Simulation summary

1. reaction of adsorbed cyclo[C(CH₂CH₃)CHCH(O)CHCHCH] with adsorbed O to adsorbed cyclo[C(CHCH₃)CHCH(O)CHCHCH] and OH on Mo(111): optB88-vdW//rev-vdW-DF2 (remark: not checked against measurements) ΔE of reaction with adsorbates at infinite separation 0.14 eV
2. bare Ru(0001), reaction AlMe2(OiPr) → AlMe(OiPr)* + Me* (AlMe2(OiPr) = isopropoxodimethylaluminium) at a full inhibitor layer of bis(dimethylamino)dimethylsilane (bound by SiMe2(NMe2)2 → SiC6H17N2* + ½ H2; 1.9 per nm²), 1.57 nm² cell: optB88-vdW//r2SCAN+rVV10 (remark: not checked against measurements; the inhibitors move aside, over an unknown barrier) reaction energy to the adsorbed products, relative to the separated reactants -0.94 eV
3. a-Al₂O₃ with an OH site density of 7.2 sites/nm², reaction Hf(MeCp)2Me(OMe) → Hf(MeCp)2(OMe)* + Me* (Hf(MeCp)2Me(OMe) = methoxo(methyl)bis(methylcyclopentadienyl)hafnium), cell footprint 2.22 nm²: r2SCAN+rVV10 (remark: not checked against measurements; one patch of a glass that a learned potential made; other bonds change too; the slab has a lower form) reaction energy to the adsorbed products, relative to the separated reactants -0.76 eV
4. TiN(111), with a full layer of O in the places of the next N, and H on one O in three, reaction O-H* + TiCl4 → O-TiCl3* + HCl, 0.93 nm² cell: r2SCAN+rVV10 (remark: not checked against measurements; a structure isn't fully relaxed) reaction energy to the adsorbed products, relative to the separated reactants -0.51 eV, ΔE_rxn (separated reactants → separated products) -0.28 eV, by-product desorption energy 0.23 eV
5. the reaction N2O* → NO* + N* on Ir(111): r2SCAN+rVV10//rev-vdW-DF2 (remark: not checked against measurements) ΔE of reaction with adsorbates at infinite separation -1.42 eV
6. amorphous SiO2 with 4.1 OH per nm², reaction O-H* + Hf(NEtMe)4 → O-Hf(NEtMe)3* + HNEtMe (Hf(NEtMe)4 = tetrakis(ethylmethylamido)hafnium) at a full inhibitor layer of butylphosphonic acid (bound by BuPO3H2 + OH* → PC4H10O3* + H2O; 3.4 per nm²), less one molecule per cell,, 1.45 nm² cell: rev-vdW-DF2//r2SCAN+rVV10 (remark: not checked against measurements; one patch of a glass that a learned potential made; the separated products may be too high; the slab has a lower form) ΔE_rxn (separated reactants → separated products) -0.71 eV